First-principles data

With DD-PBE0 on HSE06 geometries, we obtain for V(O)-Sc(Hf) in monoclinic hafnium dioxide (charge 0, spin 1/2, on the O site with 3 Hf at a mean 2.08 Å, about C1 symmetry, nucleus: Hf with 7 O at 2.05 to 2.25 Å, 3.38 Å from the atom with the most spin) (remark: hardly checked against measurements for such a metal; the orbital term is left out, and may be large; the isotropic part lacks core polarization) an isotropic ¹⁷⁷Hf hyperfine coupling a of 16.3 MHz and an axial ¹⁷⁷Hf hyperfine coupling b (A∥ = a + 2b) of 0.43 MHz.